Computed values

| formula | system | theory | remark | result |
|---|---|---|---|---|
| Ge(100)-(2×1), with one Cl on each dimer atom, after replacing 4.7 Cl per nm² by F | reaction Cl(surface) + HF(g) → F(surface) + HCl(g), 1.28 nm² cell | HSE06//r²SCAN+rVV10 | r2SCAN+rVV10 missed its lab check on metals | mean reaction energy (from zero up to this coverage) 0.33 eV; mean reaction energy (from 3.1 per nm² up to this coverage) 0.34 eV |
| (11-20) face of 4H-SiC, initially bare, after uptake of 3.7 Br per square nanometre | reaction HBr(g) → Br(surface) + 1/2 H2(g), 1.07 nm² supercell | HSE06//r²SCAN+rVV10 | r2SCAN+rVV10 missed its lab check on metals | mean reaction energy (from zero up to this coverage) -1.10 eV |
| GaN(10-10), with one NH2 on each top Ga and one H on each top N, after replacing 2.0 NH2 per nm² by Cl | reaction NH2(surface) + 1/2 Cl2(g) → Cl(surface) + 1/2 N2(g) + H2(g), 0.99 nm² cell | r²SCAN+rVV10 | not checked against measurements | mean reaction energy (from zero up to this coverage) -1.12 eV |
| rearranged clean β-Si3N4(0001) + 5.3 H(ads) per nm² | reaction H(g) → H(surface), 1.50 nm² supercell | r²SCAN+rVV10 | not checked against measurements; a rebuilt layer, which a real surface needn't reach; its edge-sharing tetrahedra may be unusually reactive | mean reaction energy (from zero up to this coverage) -3.65 eV |
| initially bare InP(110), after adsorbing 4.1 O per nm² | reaction 1/2 O2(g) → O(surface), 1.47 nm² cell | HSE06//r²SCAN+rVV10 | r2SCAN+rVV10 missed its lab check on metals; a rebuilt layer, which a real surface needn't reach | mean reaction energy (from zero up to this coverage) -2.90 eV; mean reaction energy (from 2.0 per nm² up to this coverage) -3.14 eV |
| silver (100) surface, bare before adsorption, with 18.1 × 10¹⁴ F atoms/cm² adsorbed | reaction HF(g) → F(surface) + 1/2 H2(g), 1.33 nm² supercell | rev-vdW-DF2//r²SCAN+rVV10 | r2SCAN+rVV10 missed its lab check; a rebuilt layer, which a real surface needn't reach | mean reaction energy (from zero up to this coverage) 0.42 eV |
| initially bare a-Al2O3 after replacement of 5.4 O/nm² with Cl (2 Cl per O replaced) | reaction O(surface) + 2 HCl(g) → 2 Cl(surface) + H2O(g), 1.11 nm² supercell | HSE06//r²SCAN+rVV10 | not checked against measurements; a rebuilt layer, which a real surface needn't reach; one patch of a glass that a learned potential made | mean reaction energy (from zero up to this coverage) -0.67 eV; mean reaction energy (from 2.7 per nm² up to this coverage) -0.01 eV |
| rearranged form of bare monoclinic ZrO2(001), after adsorbing 2.8 HCl per nm² | reaction HCl(g) → HCl(surface, split or whole), 1.07 nm² cell | r²SCAN+rVV10 | not checked against measurements; a rebuilt layer, which a real surface needn't reach | mean reaction energy (from zero up to this coverage) -2.18 eV; mean reaction energy (from 0.9 per nm² up to this coverage) -1.84 eV |
| surface obtained from clean α-MoO3(010) by exchanging 0.8 O/nm² for 2 Cl apiece | reaction O(surface) + 2 HCl(g) → 2 Cl(surface) + H2O(g), 1.29 nm² supercell | r²SCAN+rVV10 | not checked against measurements; a rebuilt layer, which a real surface needn't reach; the slab may be too thin | mean reaction energy (from zero up to this coverage) 0.54 eV |
| clean NbN(100) surface after uptake of 1.3 H atoms/nm² | reaction H(g) → H(surface), 0.78 nm² supercell | rev-vdW-DF2//r²SCAN+rVV10 | not checked against measurements | mean reaction energy (from zero up to this coverage) -2.38 eV |
| initially bare tetragonal SrTiO3(001), SrO-ended, after replacing 0.8 O per nm² by S | reaction O(surface) + H2S(g) → S(surface) + H2O(g), 1.21 nm² supercell | RPA@PBEsol//r²SCAN+rVV10 | not checked against measurements | mean reaction energy (from zero up to this coverage) -1.36 eV |
| Si0.5Ge0.5(100) with the buckled-dimer p(2×2) reconstruction, originally bare, with an adsorbed Cl density of 8.2 atoms nm⁻² | reaction Cl(g) → Cl(surface), 1.23 nm² supercell | HSE06//r²SCAN+rVV10 | r2SCAN+rVV10 missed its lab check on metals; a rebuilt layer, which a real surface needn't reach; one random arrangement of the alloy | mean reaction energy (from zero up to this coverage) -3.42 eV |
| initially bare Al(100), after adsorbing 9.4 S per nm² | reaction 1/2 S2(g) → S(surface), 1.27 nm² cell | r²SCAN+rVV10 | this method missed its lab check; a rebuilt layer, which a real surface needn't reach | mean reaction energy (from zero up to this coverage) -2.62 eV; mean reaction energy (from 6.3 per nm² up to this coverage) -2.48 eV |
| fluorinated anatase TiO2(101), with 5.2 terminal F and 5.2 bridging F per nm², after adsorbing 5.2 HF per nm² | reaction HF(g) → HF(surface, split or whole), 1.16 nm² supercell | RPBE//r²SCAN+rVV10 | not checked against measurements; a rebuilt layer, which a real surface needn't reach | mean reaction energy (from zero up to this coverage) -0.62 eV; mean reaction energy (from 3.4 per nm² up to this coverage) -0.86 eV |
| (111) surface of CoSi2, terminated by a Si-Co-Si trilayer and initially bare, after adsorbing 12.8 Br per square nanometre | reaction 1/2 Br2(g) → Br(surface), 1.10 nm² supercell | RPBE//r²SCAN+rVV10 | not checked against measurements; a rebuilt layer, which a real surface needn't reach | mean reaction energy (from zero up to this coverage) -0.92 eV; mean reaction energy (from 8.2 per nm² up to this coverage) -0.41 eV |
| bare 2×2-reconstructed Si(111) containing adatoms and rest atoms, following iodine adsorption to 10.4 × 10¹⁴ cm⁻² | reaction I(g) → I(surface), 1.53 nm² supercell | HSE06//r²SCAN+rVV10 | r2SCAN+rVV10 missed its lab check on metals; a rebuilt layer, which a real surface needn't reach | mean reaction energy (from zero up to this coverage) -2.09 eV |